First-principles data

crystal  system  method  remark  result
InP (F-43m) with Ca on 6.25% of the In sites (1.2×10²¹ cm⁻³)  periodic array of neutral dopants, at the undoped r2SCAN+rVV10 lattice  DFT-r2SCAN  not checked against measurements  spin–orbit coupling (SOC) contribution to the depth of EF below the valence band top for the pure host with rigid bands at the same hole density 0.029 eV
heavily doped ZnTe (F-43m) with 1.56% substitution of Te by Br ([Br] = 2.8×10²⁰ cm⁻³)  ordered neutral dopants, lattice constants fixed at pristine r2SCAN+rVV10 values  DFT-r2SCAN  not checked against measurements  SOC-induced change in EF − E_CBM (undoped host, rigid-band approximation, same electron concentration) -0.003 eV
α-Ga2O3 (R-3c) containing 2.6×10²¹ cm⁻³ substitutional Hf on Ga sites (6.25% site fraction)  neutral dopants in a periodic supercell, undoped r2SCAN lattice parameters  DFT-r2SCAN  not checked against measurements  SOC-induced change in EF − E_CBM (undoped host, rigid-band approximation, same electron concentration) 0.000 eV
GaSb (space group F-43m) doped with Be to 1.1×10²¹ cm⁻³ (6.25% substitution of Ga)  ordered neutral dopants, lattice constants fixed at pristine r2SCAN+rVV10 values  DFT-r2SCAN  not checked against measurements  spin–orbit coupling (SOC) contribution to the depth of EF below the valence band top for the pure host with rigid bands at the same hole density 0.197 eV